Calculated properties

## TaW<sub>2</sub>CrN<sub>4</sub> [#1], neutral W vacancy (site 1 of 2), 32-site supercell, all Δμ = 0 relative to the elemental phases
AM05 results
remark: doubtful: it includes the strain energy of another functional's geometry
formation enthalpy: 0.23 eV

## In<sub>4</sub>GaAs<sub>4</sub>Sb [#8], neutral As vacancy (site 2 of 4), 30-site supercell, all Δμ = 0 relative to the elemental phases
hybrid DFT (HSE06) results
remark: doubtful: it includes the strain energy of another functional's geometry
formation enthalpy: 3.00 eV